DFT results

r2SCAN gives a (10-10) slab of hexagonal HfMnGe (space group P-62m) (5.7 Å film) (remark: doubtful: it includes the strain energy of another functional's geometry) a surface formation energy of 2.35 J/m2.
PET-OMat-S (machine-learned potential) predicts that a (001) slab of orthorhombic PtCo<sub>2</sub>Si<sub>6</sub> (space group Immm) (17.3 Å film) has a surface formation energy of 1.63 J/m2.
LDA gives the (001) surface of C54 TiSi2 (space group Fddd) (6.3 Å film) a surface formation energy of 2.25 J/m2.
r2SCAN+D3(BJ) predicts that the (100) surface of Cd2ZnTe3 (space group Imm2) (6.7 Å film) (remark: doubtful: it includes the strain energy of another functional's geometry) has a surface formation energy of 0.40 J/m2.
SevenNet-l3i5 (machine-learned potential) gives a (111) slab of fluorite calcium fluoride (12.5 Å film) a surface formation energy of 0.38 J/m2. When it is measured, the surface energy is 0.45 J/m² (single crystal, (111) face, low temperature, cleavage).
EAM (force field) gives a (110) slab of orthorhombic PdNiAg<sub>2</sub> (space group Pmmm) (4.6 Å film) a surface formation energy of 1.15 J/m2.
PET-OMAD-S (machine-learned potential) predicts that a (11-20) slab of hexagonal NbSiC<sub>2</sub> (space group P6<sub>3</sub>mc) (6.4 Å film) has a surface formation energy of 1.87 J/m2.
PBEsol gives a (10-10) slab of wurtzite boron nitride (6.6 Å film) (remark: doubtful: it includes the strain energy of another functional's geometry) a surface formation energy of 0.85 J/m2.
LDA predicts that the (110) surface of rock-salt SrO (space group Fm-3m) (5.4 Å film) has a surface formation energy of 1.56 J/m2.
PBEsol gives a (110) slab of thortveitite-type scandium disilicate (5.1 Å film) (remark: doubtful: it includes the strain energy of another functional's geometry) a surface formation energy of 1.19 J/m2.
EAM (force field) gives a (010) slab of monoclinic PtAu<sub>3</sub> (space group C2/m) (7.1 Å film) a surface formation energy of 0.73 J/m2.
PET-MAD-S 1.6 (machine-learned potential) gives a (11-20) slab of trigonal ZrWC (space group P3m1) (7.9 Å film) a surface formation energy of 2.93 J/m2.
LDA gives a (001) slab of tetragonal Ba<sub>2</sub>HfO<sub>4</sub> (space group I4/mmm) (13.6 Å film) (remark: doubtful: it includes the strain energy of another functional's geometry) a surface formation energy of 0.79 J/m2.
MACE-MPA-0 (machine-learned potential) predicts that a (001) slab of rock salt lutetium bismuthide (space group Fm-3m) (9.2 Å film) has a surface formation energy of 0.46 J/m2.
PET-OMat-S (machine-learned potential) predicts that a (101) slab of CuAl2-type iron distannide (10.2 Å film) (remark: not the ground state) has a surface formation energy of 0.71 J/m2.
r2SCAN+rVV10 predicts that a (001) slab of orthorhombic Ti<sub>3</sub>Sn (9.4 Å film) (remark: doubtful: it includes the strain energy of another functional's geometry) has a surface formation energy of 1.92 J/m2.